Simulation summary

HfZr2SnO8 (Amm2); DFT-LDA; hole mass (harmonic mean over directions): 1.512 m_e
SiS2-type beryllium chloride, +2% biaxial strain in the (100) plane, other dimensions held; GLLB-SC; hole mass (harmonic mean over directions): 3.146 m_e
Cs₂LiInCl₆ (P4/mmm); DFT (PBEsol); hole mass (harmonic mean over directions): 1.732 m_e
PbSnF₂Cl₂ (P4mm); r2SCAN meta-GGA (remark: doubtful); hole mass (harmonic mean over directions): 1.161 m_e
CuAlSSe (Cc); DFT (PBE); hole mass (harmonic mean over directions): 0.487 m_e
Ga₆TeSe₂S₃, 2D sheet, -0.8% uniaxial strain along a shortest lattice vector; DFT (PBEsol); hole mass (harmonic mean over directions): 0.243 m_e; energy relative to the unstrained cell: 0.481 meV/atom; uniaxial stress, positive in tension: -0.554 N/m
Li₂PbNb₂O₇ (I4/mmm); DFT (PBE); hole mass (harmonic mean over directions): 1.097 m_e
GaS (P63mc), +3.38% shear strain between [1-100] and [11-20]; optB88-vdW; hole mass (harmonic mean over directions): 0.386 m_e